At the PET-OMat-S (machine-learned potential) level, W2Ti3Hf2N7 (R3m) shows a lowest optical-branch frequency at the BZ center (negative for an imaginary mode) of 59.94 cm-1.
At the EAM (force field) level, FeAu5 (C2/m) shows a lowest optical-branch frequency at the BZ center (negative for an imaginary mode) of 57.23 cm-1.